| Crystal | System | Functional | Remark | Shortest O-H···O hydrogen bond length, from surface H to acceptor O [Å] | Largest change in d(O–H) from the free to the adsorbed molecule [Å] | Largest change in d(C–H) from the free to the adsorbed molecule [Å] | Largest change in d(C–O) from the free to the adsorbed molecule [Å] |
|---|---|---|---|---|---|---|---|
| MeOH adsorbed on amorphous SiO2 with 2.1 OSiMe3 and 2.1 OH per nm² | coverage 0.69 per nm², intact | r²SCAN+rVV10 | distant slab atoms move, so it may depend on the cell's size; one small patch, and a learned potential made the glass; the surface is metastable, as it has a lower form | 1.62 | 0.013 | 0.009 | 0.008 |